{"compound": "tetragonal Ti2CoGa", "space_group": "P4/mmm", "system": "(110) slab, 7.8 Å film", "method": "HSE06", "remark": "doubtful: it includes the strain energy of another functional's geometry", "surface energy [J/m2]": 1.8}
{"compound": "trigonal InZnVF6", "space_group": "P312", "system": "(11-20) slab, 5.3 Å film", "method": "PBEsol+U", "net magnetic moment [μB/atom]": 0.2}
{"compound": "monoclinic HfZrTaS6", "space_group": "Cm", "method": "PET-OMat-S (machine-learned potential)", "remark": "doubtful: it includes the strain energy of another functional's geometry", "formation energy [eV/atom]": -1.4}
{"compound": "ZnGa2O4 spinel", "system": "Ti-for-Zn substitution, 25% Ti", "method": "r2SCAN", "lattice constant a [Å]": 8.381, "mean distance from the doped site to its 4 nearest neighbours [Å]": 2.025, "change in volume per atom [%]": 1.927}
{"compound": "BaZnO2", "space_group": "P3121", "method": "MACE-MPA-0 (machine-learned potential)", "shear modulus (Hill average) [GPa]": 31.17, "Young's modulus (Hill average) [GPa]": 82.58, "elastic constant C11 [GPa]": 119.0, "elastic constant C12 [GPa]": 63.41, "elastic constant C13 [GPa]": 57.39, "elastic constant C33 [GPa]": 113.1}
{"compound": "orthorhombic InBr", "space_group": "Cmcm", "system": "Cd-for-In substitution, 1 in 12", "method": "PBEsol", "lattice constant a [Å]": 4.543, "lattice constant b [Å]": 12.00, "lattice constant c [Å]": 4.333, "mean distance from the doped site to its 9 nearest neighbours [Å]": 3.280, "change in volume per atom [%]": -2.444}
{"compound": "Sb4SeTe5", "space_group": "R3m", "system": "S substituting for Se, 1 in 4", "method": "rev-vdW-DF2", "substitution energy [eV]": 0.0}
{"compound": "WTi2O6", "system": "slab cut parallel to the (10-10) plane, about 13 Å thick (on the ordered crystal's own axes), with Mo for the outermost Ti", "method": "LDA+U", "net magnetic moment [μB/atom]": 0.0}
{"compound": "CaWO4", "space_group": "C2/c", "system": "V substituting for W, 1 in 4", "method": "r2SCAN", "net spin moment of the cell [μB]": 1, "largest spin moment on one atom [μB]": 0.203}
{"compound": "tetragonal W8Cr", "space_group": "I4/mmm", "system": "neutral antisite Cr on the W sublattice (14-fold site), 27-atom cell", "method": "PBEsol", "density of states within about 0.4 eV of the Fermi level [states/eV per atom]": 0.598}
{"compound": "triclinic La2Y3ScTe6", "space_group": "P-1", "system": "neutral antisite Sc on the Y sublattice (site 2 of 2), 36-atom cell", "method": "LDA", "density of states within about 0.4 eV of the Fermi level [states/eV per atom]": 0.689}
{"compound": "rhombohedral Ti2Te3", "space_group": "R-3", "system": "neutral antisite Te on the Ti sublattice (7-fold site), 30-atom cell, Te-rich", "method": "PBEsol", "formation energy [eV]": 2.1}
{"compound": "2H-TaS2", "system": "Hf-for-Ta substitution, 1 in 8", "method": "rVV10", "substitution energy [eV]": -0.6}
{"compound": "auricupride (AuCu3)", "system": "Ga-for-Cu substitution, 1 in 24", "method": "MS-B86bl", "remark": "doubtful", "density of states within about 0.4 eV of the Fermi level [states/eV per atom]": 0.301}
{"compound": "monoclinic Cd5Zn5S8Se2", "space_group": "Cm", "system": "neutral Zn vacancy (site 5 of 5), 40-atom cell", "method": "SOGGA", "remark": "doubtful: the moment doesn't fit the electron count, so bands are partly filled on this k-mesh", "net spin moment of the cell [μB]": 0.903, "largest spin moment on one atom [μB]": 0.141}
{"compound": "monoclinic Cu2AlTeSe2", "space_group": "Cm", "system": "N-for-Te substitution, 1 in 6", "method": "HSE06", "density of states within about 0.4 eV of the Fermi level [states/eV per atom]": 0.460}
{"compound": "monoclinic TiGa2F8", "space_group": "C2/m", "system": "(010) slab, 3.4 Å film", "method": "r2SCAN+SOC", "remark": "doubtful: it includes the strain energy of another functional's geometry", "surface energy [J/m2]": 0.8}
{"compound": "rhombohedral HgCrF6", "space_group": "R-3", "system": "neutral interstitial Ar, 32-atom cell", "method": "r2SCAN", "largest shift of a host atom [Å]": 1.072}
{"compound": "CuI", "system": "neutral I vacancy in a sheet, 36-atom cell", "method": "LDA", "remark": "doubtful: the moment doesn't fit the electron count, so bands are partly filled on this k-mesh", "net spin moment of the cell [μB]": 0.543, "largest spin moment on one atom [μB]": 0.040}
{"compound": "tetragonal Zr2MoSi2", "space_group": "P4/mbm", "method": "PBEsol", "density of states within about 0.4 eV of the Fermi level [states/eV per atom]": 0.408, "shear modulus (Hill average) [GPa]": 114.9, "Young's modulus (Hill average) [GPa]": 283.1, "elastic constant C11 [GPa]": 321.7, "elastic constant C12 [GPa]": 121.9, "elastic constant C13 [GPa]": 110.3}
{"compound": "Heusler Co2MnGa", "space_group": "Fm-3m", "system": "Hf substituting for Mn, 12.5% Hf", "method": "PBEsol+DMFT", "largest lasting moment of a d shell in the paramagnet [μB]": 3.340, "largest instantaneous moment of a d shell [μB]": 3.545}
{"compound": "triclinic Cu3Nb2O8", "space_group": "P-1", "system": "(001) slab, 11.5 Å film", "method": "r2SCAN+D3(BJ)", "remark": "not the ground state", "largest spin moment on one atom [μB]": 0.681}
{"compound": "ZnHgPb8Se8Te2", "space_group": "Amm2", "method": "r2SCAN", "volume [Å³/atom]": 30}
{"compound": "rhombohedral Ca2AuO2Cl", "space_group": "R-3m", "method": "TM", "calculated band gap [eV]": 2.9}
{"compound": "orthorhombic TiHf6Zr2", "space_group": "Amm2", "method": "PET-OMAD-S (machine-learned potential)", "transverse speed of sound in a polycrystal [km/s]": 1.941, "elastic Debye temperature [K]": 234.1}
{"compound": "hexagonal ZrSe2", "space_group": "P-6m2", "method": "HSE06+D3", "calculated band gap [eV]": 0.6, "lab value": "ZrSe2 (P-3m1): optical gap = 1.2 eV (nominal composition, actually Se-deficient, optical measurements)"}
{"compound": "tetragonal TaMoN", "space_group": "P4/nmm", "system": "Lu-for-Ta substitution, 1 in 8", "method": "optB88-vdW", "remark": "doubtful: it includes the strain energy of another functional's geometry", "substitution energy [eV]": -1.0}
{"compound": "monoclinic Ca4IrCu", "space_group": "C2/c", "system": "(001) slab, 10.6 Å film", "method": "optB88-vdW", "work function [eV]": 2.7}
{"compound": "monoclinic WNbCr2C3", "space_group": "Cm", "method": "MACE-MPA-0 (machine-learned potential)", "volume [Å³/atom]": 10}
{"compound": "orthorhombic NaCaClBr2", "space_group": "Cmcm", "method": "r2SCAN", "volume [Å³/atom]": 28}
{"compound": "Cd5Zn3Se8", "space_group": "Cm", "system": "neutral Se vacancy (site 8 of 8), 32-atom cell", "method": "LDA", "calculated widest gap near the Fermi level [eV]": 0.859, "calculated gap between filled and empty levels [eV]": 0.859}
{"compound": "SrHgO2", "system": "(11-20) film, about 12 Å thick, with Cd for the outermost Hg", "method": "r2SCAN", "electron affinity [eV]": 2.1}